Simulation summary

Fe (110) surface [Fm-3m], 12.0 Å thick film / DFT (PBEsol) (remark: doubtful) / average DOS within approximately ±0.2 eV of the Fermi level: 1.870 states/eV per atom